YNbCo2Sb2 (P-4m2, tetragonal) / r2SCAN meta-GGA / V/N: 19 A^3/atom
SiTe (Cmc21, orthorhombic) / r2SCAN+D4 / κL along a at 300 K (BTE, r2SCAN): 13.60 W/(m·K) / r2SCAN lattice thermal conductivity κL in the b direction at 300 K from the phonon Boltzmann equation: 1.34 W/(m·K) / c-axis lattice thermal conductivity at 300 K from the Boltzmann transport equation with r2SCAN: 14.19 W/(m·K) / four-phonon contribution to the total scattering rate of heat-carrying phonons at 300 K (BTE, r2SCAN): 10.0 % / r2SCAN BTE mean free path Λ50 at 50% thermal conductivity accumulation at 300 K: 28.4 nm / κL (avg., isotopically pure, 300 K, r2SCAN-BTE): 10.19 W/(m·K)
magnesite (MgCO3) / DD-RSH-CAM / calculated Eg: 10.1 eV
Mg5Al6O14 (P2/m, monoclinic), temperature: 300 / r2SCAN meta-GGA / c-axis lattice thermal conductivity at 300 K from the Boltzmann transport equation with r2SCAN: 9.42 W/(m·K)
CoMn3N4 (C2/m, monoclinic) / r2SCAN meta-GGA / maximum magnetic moment on an individual atom: 3.19 μB / spontaneous magnetization: 0.00 T / spin polarization ratio at the Fermi energy (absolute value): 0.00 % / min(E_non-FM) − EFM: -86 meV per magnetic atom
Ba2WO5 (P4mm), (111) surface / r2SCAN meta-GGA / surface energy γ: 0.5 J m⁻²
PbLuBi3Si3O13 (P63), temperature: 300 / r2SCAN meta-GGA / c-axis lattice thermal conductivity at 300 K from the Boltzmann transport equation with r2SCAN: 1.45 W/(m·K)
B2AsP (P-4m2, tetragonal), temperature: 300 / r2SCAN+rVV10 / c-axis lattice thermal conductivity at 300 K from the Boltzmann transport equation with r2SCAN: 352.99 W/(m·K) / ΔκL/κL from natural to isotopically pure composition (r2SCAN+vdW, 300 K): 7.2 %
Mg2SiTe4 (I-4, tetragonal), (100) facet / r2SCAN meta-GGA / surface energy γ: 0.4 J m⁻²
CaTiSiF2 (P3m1) / r2SCAN meta-GGA / V/N: 16 A^3/atom
KNbS2 (R3m, rhombohedral) / r2SCAN+rVV10 / compression modulus: 81 GPa
Li4Cd2P2Se (P-3m1) / r2SCAN+D4 / G: 33 GPa / modulus of elasticity in tension: 81 GPa
trigonal BaSi2, spin-orbit: if heavy / r2SCAN with the coupling to phonons / Sommerfeld coefficient γ (r2SCAN, SOC-corrected where applicable): 2.67 mJ/(mol K²)
Zn4Be3Si3O13 (P-43n) / r2SCAN meta-GGA / formation energy from the elements: -2.5 eV per atom
Na2BaS2 (P-3m1), (0001) surface / r2SCAN meta-GGA / ionization energy: 4.0 eV
WC-type HfS / Boltzmann transport at a constant relaxation time (r2SCAN's bands fitted to HSE06's, with spin-orbit coupling) / Seebeck coefficient at 300 K and a hole concentration of 10²⁰ cm⁻³ in the constant relaxation time approximation: 51 μV/K / n-type PF_best/PF_worst at 300 K and the optimal doping for the best axis: 1.3 / n-type Nv*K* at 300 K and a carrier density of 10²⁰ cm⁻³: 4.9 / complexity factor Nv*K* at a hole doping level of 10²⁰ cm⁻³ and T = 300 K: 3.2